Calculated properties

CaCu5 [P6/mmm] / LDA / DOS near E_F (about ±0.4 eV): 0.404 states/eV per atom
Al5Cu2Ni3 [C2/m] / PBE / DOS near E_F (about ±0.4 eV): 0.346 states/eV per atom / mixing enthalpy with respect to C2/m AlCu and C2/m AlNi: -19.74 meV per atom
InGa2SbAs2 [P3m1] / PBE (remark: doubtful) / DOS near E_F (about ±0.4 eV): 0.040 states/eV per atom
SnGe9 [R3m], neutral antisite Sn on the Ge sublattice (site 3 of 9), supercell size: 30 atoms / LDA / DOS near E_F (about ±0.4 eV): 0.053 states/eV per atom
211 MAX phase Nb2AlC / RPBE / DOS near E_F (about ±0.4 eV): 0.370 states/eV per atom
NbW2CN2 [P-6m2], neutral vacant W site, supercell size: 24 atoms / PBEsol (remark: doubtful) / DOS near E_F (about ±0.4 eV): 0.237 states/eV per atom
Cr23C6-type Co23B6 / PBE / DOS near E_F (about ±0.4 eV): 1.059 states/eV per atom / spin polarization near E_F: -51.63 % / max. atomic spin moment m_s: 1.926 μB
CaF2-type NiSi2, As substitutional on Si, site fraction 1/16 / WC / DOS near E_F (about ±0.4 eV): 0.292 states/eV per atom
GeSi2C2Sn [P3m1] / PBE / DOS near E_F (about ±0.4 eV): 0.133 states/eV per atom
Si5C3SnGe [Cm] / PBE / DOS near E_F (about ±0.4 eV): 0.196 states/eV per atom
Fe6AlAsN2 [I-42m] / PBE / DOS near E_F (about ±0.4 eV): 0.834 states/eV per atom / spin polarization near E_F: -0.08 % / max. atomic spin moment m_s: 1.746 μB
Ti2NCl [P-6m2] / LDA / DOS near E_F (about ±0.4 eV): 0.589 states/eV per atom
Au2In3Sn [R3m], neutral antisite Sn on the In sublattice (site 2 of 3), supercell size: 24 atoms / PBE+D3 / DOS near E_F (about ±0.4 eV): 0.357 states/eV per atom
epsilon-Au3In, Ga substitutional on In, 12.5% Ga doping / r2SCAN / DOS near E_F (about ±0.4 eV): 0.286 states/eV per atom
Ca3Cu2O4Cl2 [I4/mmm], neutral F interstitial, supercell size: 44 atoms / r2SCAN / DOS near E_F (about ±0.4 eV): 0.148 states/eV per atom
AgCuAl [P3m1], neutral Cu vacancy, 27-atom cell / PBEsol (remark: doubtful: the k-mesh, or the interpolation on it, may be too coarse) / DOS near E_F (about ±0.4 eV): 0.314 states/eV per atom